DFT results

HSE gives Fe5Co2Pt2Ni (P4mm) (remark: doubtful: it includes the strain energy of another functional's geometry) an enthalpy of formation of -0.40 eV/atom.
r²SCAN gives a (11-20) film of KNaGe2As2 (about 8 Å thick) an electron affinity χ of 2.64 eV.
GGA-PBEsol predicts that the hexagonal ZrIrP(10-10) surface (P-62m, #189) (11.0 Å film) has a work function Φ of 3.43 eV.
GGA-PBEsol predicts that a (001) slab of monoclinic potassium hexabromoiridate(IV) (C2/m, #12) (11.9 Å film) has a net magnetic moment μ of 0.10 μB per atom.
HSE06+D3 predicts that a two-dimensional structure of monoclinic SnTeS4 (C2/m, #12) (2 layers) has an average nearest-neighbour interatomic distance of 2.579 Å, a thickness excluding van der Waals radii of 9.168 Å and a mean interlayer distance of 6.161 Å.
r²SCAN predicts that a Ge atom occupying a Si lattice site in tetragonal NpPd2Si2 (I4/mmm, #139) (1 in 10) (remark: not the ground state; doubtful: it includes the strain energy of another functional's geometry) has a ΔE_sub of 0.32 eV.
HSE predicts that a (001) thin film of lead sesquioxide (about 9 Å thick, with Sn for the outermost Pb) has a calculated direct gap Eg,dir of 1.565 eV.
r2SCAN+SOC predicts that the trigonal Cs3ClBr2(10-10) surface (P-3m1, #164) (8.7 Å film) (remark: doubtful: it includes the strain energy of another functional's geometry) has a surface energy γ of 0.26 J/m2.
HSE predicts that monoclinic Ni8Ga2Sb (C2/m, #12) (remark: doubtful: it includes the strain energy of another functional's geometry) has an enthalpy of formation of -0.20 eV/atom.
r²SCAN predicts that a neutral Zr-on-Al antisite in Zr5AlSb3 (P63/mcm) (36-atom cell) has an electronic DOS in a window of about ±0.4 eV centered on the Fermi energy of 0.521 states/eV per atom.
r2SCAN+rVV10 predicts that Cr2CoB2 (P4/mbm) (remark: doubtful: it includes the strain energy of another functional's geometry) has an enthalpy of formation of -0.33 eV/atom.
HISS predicts that the tetragonal B4CO4(110) surface (I-4, #82) (8.1 Å film) has a calculated band gap of 6.53 eV.
MACE-MPA-0 (machine-learned potential) gives Ti6Zn7 (R-3m) a volume of 15.5 Å³ per atom.
GGA-PBEsol predicts that the tetragonal MgY2Cu2(100) surface (P4/mbm, #127) (7.6 Å film) has a work function Φ of 3.34 eV.
HSE gives an Al atom occupying a Zn lattice site (site 1 of 3) in tetragonal La2Au3Zn4Ga (P-4m2, #115) (1 in 16) a ΔE_sub of -0.52 eV.
r²SCAN gives the trigonal CaAg2S2(10-11) surface (P-3m1, #164) (9.5 Å film) a VBM depth below vacuum of 4.89 eV.